Simulation summary

GeSb2S4, sheet, two layers, turned 180°, S over a deeper S by rev-vdW-DF2 -> calculated band gap 0.00 eV
BiTeF (P6₃mc) by HSE06@PBE (remark: doubtful: differences from other cells or methods may come from unequal k-meshes, smearings or other settings) -> calculated band gap 1.70 eV
VMoN₂ (P6̄m2) by PW91 -> calculated band gap 0.00 eV
TaWS₂Se₂ (Pm) by LDA -> calculated band gap 0.00 eV